Calculated properties

ordered TiI1.5Br1.5 (space group Amm2) by HSE06+D3(BJ) (remark: doubtful) → calculated band gap 1.13 eV
CuFeTa2 (space group P4/mmm) by AM05 → V/N 14.2 Å^3/atom
Cl3I (space group P-1), under 0.5 GPa pressure by DFT (LDA) → m_e* 0.61 m0
WMoRuCo5 (space group Amm2) by DFT (r2SCAN) → V/N 11.7 Å^3/atom
CdO3Ti (space group Pmc2_1) by MACE-MPA-0 (machine-learned potential) → total energy with respect to the Pna21 structure 1.51 meV/atom
ordered BiSbSe1.5Te1.5 (space group R3m), 0% unlike-species pairs, R3m ordering by rev-vdW-DF2 → V/N 30.7 Å^3/atom
GePtSiV (space group P4mm) by PET-OMat-S (machine-learned potential) → bulk elastic modulus 153 GPa
ordered Mg0.5Zn0.5S (space group P3m1) by rMS-RPBEl → m_h* (harmonic average over directions) 0.558 m0
S6SnTiZr (space group R3), ε_biax = +2% in the (0001) plane, all other strains zero by HSE12s → calculated minimum direct energy gap 1.764 eV
HgLi2S2SnTe2 (space group Fmm2) by DFT-PBEsol → V/N 26.9 Å^3/atom
GaMg5Mn2 (space group Pbam) by hybrid DFT (HSE06) → calculated band gap 0.00 eV
Cu2MnRh5 (space group I4/mmm) by PET-OMat-S (machine-learned potential) → lowest optical-branch frequency at the BZ center (negative for an imaginary mode) 118.0 cm⁻¹
ordered In0.4Sc0.2Al0.4N (space group I-4m2) by DFT (r2SCAN) → crystallographic density D_x 5.028 g/cm³, average nearest-neighbor distance 2.010 angstrom, a-axis length 3.334 angstrom, cell parameter along the c axis 23.68 angstrom, average nearest-neighbor distance at the 4-coordinate Sc site 2.091 angstrom
In3AlN3As (space group Pm) by DFT (LDA) → V/N 16.5 Å^3/atom
As2K3Na6O12Sb (space group I222) by DFT (r2SCAN) → E_f -1.87 eV atom⁻¹
Ba2LiO6Ru (space group Fm-3m) by N12 → D(E) averaged from about 0.2 eV below to about 0.2 eV above E_F 0.587 states/eV per atom
O6ScTi2V (space group R3) by MS0 (remark: doubtful) → magnetic moment per atom 0.20 μ_B/atom
AgLuSeTe (space group P2/m) by PET-MAD-S 1.6 (machine-learned potential) (remark: without LO-TO splitting) → highest-frequency Γ mode without LO–TO splitting 161 cm⁻¹
CoNi3Ru4 (space group Imm2), under 20 GPa pressure by DFT (r2SCAN) → V/N 11.5 Å^3/atom
N2TeTi2 (space group P-3m1) by hybrid DFT (HSE06) → c33 197.2 GPa, c44 77.17 GPa, Poisson's ratio from the Hill-averaged bulk and shear moduli 0.286, aggregate compressional wave velocity V_P 6.210 km s⁻¹, v_t (polycrystal) 3.401 km s⁻¹, Debye temperature derived from elastic moduli 468.2 K
Al3NiY (space group Pnma), [010] axis strained uniaxially by +1.5% by PET-OMAD-S (machine-learned potential) → strain energy per atom 1.666 meV/atom, uniaxial stress (+ tensile, − compressive) 2.074 GPa
Pb2ZrO2Se2 (space group I4/mmm), +2% uniaxial strain along [110] by hybrid DFT (HSE06) → m_e* 0.29 m0
Al4Ba2Ga3Ge (space group P-4m2) by DFT-PBEsol → bulk elastic modulus 57 GPa
PbS (space group Cmcm) by r²SCAN+rVV10 (remark: doubtful) → optical constant k at λ = 589 nm 0.665
AgAlGeS4 (space group I-4), [001] axis strained uniaxially by +2% by DFT (r2SCAN) → V/N 22.7 Å^3/atom
AlFe5Ti6 (space group Immm), under 12 GPa pressure by DFT-PBEsol → D(E) averaged from about 0.4 eV below to about 0.4 eV above E_F 0.781 states/eV per atom
Al5Pd2Pt (space group I4/mmm), using the Al5PtNi2 cell parameters by DFT-PBEsol → D(E) averaged from about 0.2 eV below to about 0.2 eV above E_F 0.201 states/eV per atom, Voigt–Reuss–Hill shear modulus 88.38 GPa, Young's modulus E in the Hill approximation 234.6 GPa, c11 325.4 GPa, c12 173.1 GPa, c13 189.6 GPa
C6CrSi4Zr (space group Pmm2) by MACE-MPA-0 (machine-learned potential) → bulk elastic modulus 191 GPa
LiIn5S4Se4 (space group P-42m) by SevenNet-0 (machine-learned potential) → bulk elastic modulus 22 GPa
Lu6Se5 (space group C2/m) by DFT-PBEsol → V/N 22.5 Å^3/atom
C5H4O3 (space group P21/c), at 2 GPa by HSE06+D3 → longest C–X distance (X = first-shell neighbor) 1.447 angstrom, (V − V_0)/V_0 -10.63 %
Al3Ti2Zn3 (space group Pmmm) by mBEEF → D(E) averaged from about 0.2 eV below to about 0.2 eV above E_F 0.360 states/eV per atom